First-principles data

[LC-ωPBE-D3(BJ)/SMD//B3LYP-D4] aqueous Si–N bond cleavage in Si(NHSiH₃)₂(NH₂)-NH₂ (Si3N4 cluster model) by H2O with the assistance of NH₃, 3 further explicit waters, etchant at 1 mol/L, associative path (remark: this method missed its lab check; the change with temperature is unreliable; ωB97M-V's Si-N barriers are far below those from measured etch rates): log10 of the Eyring rate per bond in s⁻¹ (80 °C, 1 mol/L of etchant) = 1.0
[HSE06 hybrid DFT] Si dangling bond (backed by two O and one Si) with As in place of the Si near the interface of SiO2 on Si0.75Ge0.25(110) strained to Si, 1.4 Å into the amorphous SiO2 from interface 1 (remark: one site in one model): net spin moment (charge state 0) = 0.00 μB, length of the As atom's shortest bond, to O (charge state 0) = 1.767 Å, intrinsic atomic orbital (IAO) charge of the As atom (charge state 0) = 0.94 e
[r2SCAN meta-GGA] copper (Fm3̄m), cleavage fracture on a (100) plane decorated with Rh_Cu substitutional defects, 3.92 Rh per nm² or 1 per 4 primitive cells of the plane, neutral cell, cut between atomic planes 1.79 Å apart: rigid separation energy (at a rigid opening of 2.2 Å) = 3.411 J/m², rigid separation energy (rigidly separated, far apart) = 3.754 J/m²
[HSE06 on r2SCAN geometries] amorphous In-Ga-Zn oxide (In:Ga:Zn = 2:1:3), O atom (bonded to 1 In, 1 Ga and 2 Zn; 3.53 Å from the defect) at an O vacancy (charge +2; the missing O was bonded to 2 Ga and 1 Zn; nearest metals Ga at 1.4 Å, Zn at 2.2 Å, Ga at 2.5 Å, Zn at 2.7 Å and Zn at 2.8 Å) (remark: such values missed their lab check; a learned potential made the glass; includes a lasting rearrangement of the glass): quadrupole coupling C_Q of ¹⁷O = 4.60 MHz
[PW6B95-D3(BJ)//ωB97X-D3(BJ)] vapor-phase conversion of Mo(C₂H₅)Cl₃ and Zn(C₂H₅)₂ into Mo(C₂H₅)₂Cl₂ and Zn(C₂H₅)Cl by exchange of ligands (remark: not checked against measurements): reaction enthalpy at 298 K = -45.4 kJ/mol
[HSE06 hybrid DFT] an O vacancy near the interface of SiO2 on the polar faces of Al0.25Ga0.75N, 4.4 Å into the amorphous SiO2 from interface 1, the metal face, (0001), of Al0.25Ga0.75N against SiO2, at a site bonded to 2 Si (remark: one site in one model; includes a wider rearrangement of the stack; not converged with the cell's size; this method missed its lab check): effective correlation energy U (charge +1) = 0.68 eV
[ωB97M-V//ωB97X-D3(BJ)] Nb(CH₃O)₄(HCHO) + NH₃ abstraction channel of the gas-phase Nb(CH₃O)₅ + NH₂ reaction: Eckart tunneling factor at the highest transition state (100 °C) = 1, Eckart tunneling factor at the highest transition state (200 °C) = 1, Eckart tunneling factor at the highest transition state (300 °C) = 1, Eckart tunneling factor at the highest transition state (400 °C) = 1
[r2SCAN meta-GGA] amorphous multicomponent oxide with In, Ga and Zn cations in a mole ratio of 3:1:1, O atom (bonded to 2 In and 2 Zn; 3.98 Å from the defect) at interstitial H (charge -1; as H on metal; nearest metals In at 1.9 Å, In at 1.9 Å, Ga at 3.2 Å, Ga at 3.3 Å and Ga at 3.3 Å) (remark: not checked against measurements; a learned potential made the glass; usually not the lowest form at this charge; without the cell's charged background, about 0.2 eV higher per unit of positive charge; with the core hole its sign may differ): initial-state O 1s binding-energy shift (relative to its element's mean in the defect-free film) = -0.24 eV, initial-state O 1s binding-energy shift (relative to the same atom without the defect) = -0.10 eV
[G0W0@ωB97X-D3(BJ)//ωB97X-D3(BJ)] gaseous Nb(NH2)4, name: tetraamidoniobium (remark: not checked against measurements): binding energy of occupied level 1 (counted from the highest, with levels of like energy grouped) = 6.2 eV, binding energy of occupied level 2 (counted from the highest, with levels of like energy grouped) = 9.0 eV, binding energy of occupied level 3 (counted from the highest, with levels of like energy grouped) = 9.4 eV, binding energy of occupied level 4 (counted from the highest, with levels of like energy grouped) = 10.3 eV, binding energy of occupied level 5 (counted from the highest, with levels of like energy grouped) = 12.5 eV, binding energy of occupied level 6 (counted from the highest, with levels of like energy grouped) = 12.9 eV
[HSE06 ΔSCF on r2SCAN+rVV10 geometries] hydroxylated anatase TiO2(001), with 4.7 terminal OH per nm², C atom (in C2H7O3Ti; bonded to 3 H and O; one of 2 alike) of the adsorbed product of the step O-Ti(OMe)3* + H2O → O-Ti(OH)(OMe)2* + MeOH (earlier: Ti(OMe)4 monomer binds at O-H and loses OMe as MeOH), coverage 0.78 per nm² (remark: not checked against measurements; the real surface's full reconstruction is left out; the product may have lower forms): core-level C 1s binding-energy shift (relative to C bonded to 3 H and O in gaseous Ti(OMe)4) = -0.34 eV
[r2SCAN with HSE06 band edges + a hydrogenic model with r2SCAN's band mass] wurtzite indium(III) nitride, Se-on-N substitution (Se_{N}) (remark: an unsure finite-size correction; this method missed its lab check): transition level above valence band (+1/0) = 0.67 eV, transition level below conduction band (+1/0) = 0.01 eV
[PBE0-D3(BJ)//ωB97X-D3(BJ)] gas-phase dissociative ionization e⁻ + Ti(NH2)2(NMe2)2 → Ti(NH2)2(NMe2) + NMe2⁺ (rearranged) + 2 e⁻ (remark: not checked against measurements): thermochemical threshold energy at 0 K = 8.99 eV
[rev-vdW-DF2] AlH2(iPr-amd) adsorbed on Al/Cu-terminated η2-CuAl(001) (axes b < c < a), iPr-amd: N,N'-diisopropylacetamidinate (remark: this method missed its lab check on binding energies): harmonic free energy of adsorption at 10 Pa (200 °C) = -0.59 eV, harmonic free energy of adsorption at 10 Pa (300 °C) = -0.27 eV, harmonic free energy of adsorption at 10 Pa (400 °C) = 0.05 eV
[ωB97X-D3(BJ)] the product complex of the gas-phase protolysis Hf(CH3O)4 + HCOOH → Hf(CH3O)3(HCOO) + CH3OH, singlet: Hf-O distance (bond that the reaction breaks) = 2.34 Å, Hf-O Mayer bond order (bond that the reaction breaks) = 0.34, H-O distance (bond that the reaction breaks) = 3.40 Å, H-O Mayer bond order (bond that the reaction breaks) = 0.00, Hf-O distance (bond that the reaction forms) = 2.27 Å, Hf-O Mayer bond order (bond that the reaction forms) = 0.91
[HSE06 hybrid DFT] an As vacancy near the interface of HfO2 on Ga-terminated GaAs(001), 7.6 Å into the GaAs from interface 1, the upper cation-terminated (001) face of GaAs against HfO2, at a site bonded to 4 Ga (remark: one site in one model; one charge is only metastable; this method missed its lab check): transition level above valence band of GaAs (+3/+2) = -0.01 eV, transition level below conduction band of GaAs (+3/+2) = 1.26 eV, transition level above valence band of amorphous HfO2 (+3/+2) = 2.14 eV, transition level below conduction band of amorphous HfO2 (+3/+2) = 3.42 eV, transition level above valence band of GaAs (+3/+1) = -0.23 eV, transition level below conduction band of GaAs (+3/+1) = 1.48 eV
[ωB97M-V//r2SCAN+rVV10] EtOH adsorbed on GaN(0001), with three Cl for every four top Ga atoms, coverage 0.95 per nm², intact (remark: not checked against measurements; the slab has an unscreened polarization field; a bond of the surface opens): adsorption energy (negative if bound) = -0.89 eV
[r2SCAN ΔSCF on r2SCAN+rVV10 geometries] hydroxylated monoclinic ZrO₂ (1̄11) facet with 4.5 μ-OH groups per nm², surface O atom (bonded to 3 Zr, and to Si of the adsorbate; 0.7 Å below the adsorbate-free surface's top heavy atom) beside intact adsorbed SiCl4, coverage 0.75 per nm² (remark: its lab check passed, but had no case like this; partly dissociated, with a bond stretched by over 18%; a bond of the surface opens): core-level O 1s binding energy (from the vacuum level of the adsorbate-free surface, calibrated to one measured line) = 535.49 eV, core-level O 1s binding-energy shift (relative to the substrate's own line) = 0.83 eV, initial-state part of the O 1s shift (relative to the substrate's own line) = 0.49 eV, final-state (screening) part of the O 1s shift (relative to the substrate's own line) = 0.34 eV
[r2SCAN+rVV10] 6-layer WSe₂ in the AbA–BcB–CaC–AbA–BcB–AbA stacking order (bottom to top), sites lettered from the bottom, anions in capitals (remark: not checked against measurements): share of the conduction band minimum on layer 5 from the bottom = 3 %, share of the conduction band minimum on layer 6 from the bottom = 1 %
[r2SCAN+rVV10] polar orthorhombic (Pca21) HfO2 with Mg on 6.25% of the cation sites and Nb on 12.5% of the cation sites, stress-free, one quasi-random Hf26Nb4Mg2O64 cell, single domain, axis 1 the long one and 3 along the polarization as counted from fluorite (remark: not checked against measurements): piezoelectric constant e33 = -1.46 C/m², piezoelectric constant e31 = -2.17 C/m², piezoelectric constant e32 = -1.67 C/m², piezoelectric constant e15 = -0.29 C/m², piezoelectric constant e24 = 0.65 C/m²
[HSE06 on r2SCAN geometries] indium zinc oxide (amorphous, 2 In per 1 Zn), metal with a share of the trapped electrons at an O vacancy (charge 0) (remark: such values missed their lab check, which had only other elements; a learned potential made the glass; some sites may ionize in a larger cell; some sites aren't minima in HSE06; some sites include a lasting rearrangement of the glass): size of the quadrupole coupling C_Q of ¹¹⁵In (mean over 34 sites where that is In) = 231 MHz, size of the quadrupole coupling C_Q of ¹¹⁵In (lowest of 34 sites where that is In) = 103 MHz, size of the quadrupole coupling C_Q of ¹¹⁵In (highest of 34 sites where that is In) = 462 MHz, scatter (1σ) of the size of the quadrupole coupling C_Q of ¹¹⁵In (over 34 sites where that is In) = 83 MHz, size of the quadrupole coupling C_Q of ¹¹⁵In (mean over the 9 sites where it's bonded to 3 O) = 266 MHz, size of the quadrupole coupling C_Q of ¹¹⁵In (mean over the 22 sites where it's bonded to 4 O) = 229 MHz
[HSE06 hybrid DFT] rhombohedral antimony tritelluride, Ta-on-Sb substitution (Ta_{Sb}) (remark: an unsure finite-size correction; a less sure level; a charge may not be stable; this method missed its lab check on levels): zero phonon line (hole capture at charge +1) = 0.28 eV, emission peak if radiative (hole capture at charge +1) = 0.19 eV, emission width at 300 K (hole capture at charge +1) = 0.16 eV
[LAK on r2SCAN geometries] gallium zinc oxide (amorphous, 5 Ga per 1 Zn), O atom (bonded to 3 Ga; 2.48 Å from the defect) at an O vacancy (charge +2; the missing O was bonded to 3 Ga; nearest metals Ga at 1.8 Å, Ga at 2.0 Å, Ga at 2.4 Å, Ga at 3.2 Å and Ga at 3.2 Å) (remark: such values missed their lab check; a learned potential made the glass): quadrupole coupling C_Q of ¹⁷O = 5.85 MHz
[DD-PBE0 on HSE06 geometries] diamond cubic Si (Fd-3m), Au on Si's site next to Sn on Si's site, charge 0, spin 1/2, about Cs symmetry, nucleus: Si with 3 Si at 2.32 to 2.36 Å and 1 Au at 2.36 Å, 4.13 Å from the atom with the most spin (remark: rough, as it's sensitive to the k-mesh; the isotropic part lacks core polarization): isotropic ²⁹Si hyperfine coupling a = 20.5 MHz, axial ²⁹Si hyperfine coupling b (A∥ = a + 2b) = 2.00 MHz
[LC-ωPBE-D3(BJ)/SMD//B3LYP-D4] the aqueous cleavage of the Si-N bond of Si(NH2)2(OH)-NHSiH3 (a cluster model of silicon nitride) by HF with acetic acid, 3 further explicit waters, etchant at 1 mol/L, its parts already together, associative path (remark: this method missed its lab check; probably overstates the barrier, as another protonated group would leave first; ωB97M-V's Si-N barriers are far below those from measured etch rates): Gibbs energy barrier at 25 °C (largest rise from the reactants or any minimum reached first) = 23.6 kJ/mol, log10 of the Eyring rate per bond in s⁻¹ (25 °C, 1 mol/L of preassociated etchant) = 8.7